The Va(Zn)^{0} defect in ordered Mg0.5Zn0.5O [P3m1, #156] (36 atoms per supercell, pure elements as reference) was studied in MACE-MPA-0+D3(BJ) (machine-learned potential), where its ΔEf equals 4.4 eV.